* Sr$_3$GeO$_5$ [I4cm, No. 108]: r2SCAN meta-GGA (remark: signs depend on the cell's orientation) Pockels coefficient (r13) 4.10 pm/V, Pockels coefficient (r33) -2.04 pm/V, Pockels coefficient (r51) 1.14 pm/V
* SmBi$_2$O$_4$I [P4/mmm, No. 123]: r2SCAN meta-GGA strongest infrared line 257 cm-1, strongest infrared line's intensity 5198 km/mol, total infrared intensity 7830 km/mol, highest polar longitudinal frequency 513 cm-1